Calculated properties

According to r²SCAN+rVV10, an ultrathin sheet of MoSSe (remark: doubtful) has an ionization energy of 6.2 eV.
At the r2SCAN meta-GGA level, MnAl2Te4 in Fmm2 (-2.4% biaxial strain in the (001) plane) shows a maximum local spin moment of 4.277 μ_B.
At the PBE0 level, AlVO4 in No. 113 (under 16 GPa) shows a calculated minimum direct band gap of 3.007 eV.
According to MACE-MPA-0 (machine-learned potential), ordered Hg0.5Zn0.5Se in No. 3 has a lowest ω_opt(Γ) (< 0 if imaginary) of 15.67 cm^-1.
Measurements on Ba2PbO4 (K2MgF4 type, I4/mmm) at ambient pressure find a = 4.305, c = 13.273 Å. Measurements on Ba2PbO4 (tetragonal, I4/mmm) at ambient pressure find a density of 7.34 g/cm³. According to DFT (PBE), Ruddlesden-Popper Ba2PbO4 (under 10 GPa) has a unit-cell parameter a of 4.237 Å, a c-axis lattice parameter of 13.13 Å, a mass per unit volume of 7.693 g/cc, a mean distance to the closest neighbouring atom of 2.238 Å, a shortest O–neighbor distance in the first coordination shell of 2.118 Å and a longest center-to-vertex distance in the O coordination polyhedron of 2.159 Å.
At the HSE06 hybrid DFT level, a sheet of Ge2S3Se (remark: doubtful: the step to a band edge, which was taken from another method's bands, may not hold here) shows a calculated minimum direct band gap of 1.056 eV.
According to DFT (PBEsol), Ba2FeNbO6 in No. 123 has a C12 of 93.06 GPa, a C13 of 90.36 GPa, a C33 of 166.1 GPa, a C44 of 96.68 GPa, a Poisson's ratio (Hill) of 0.238 and a longitudinal wave speed c_L in a polycrystal of 6.320 km/s.
According to r2SCAN meta-GGA, LaYPt4Si4 in Cmmm has a DOS near E_F (about ±0.2 eV) of 0.338 states/eV per atom.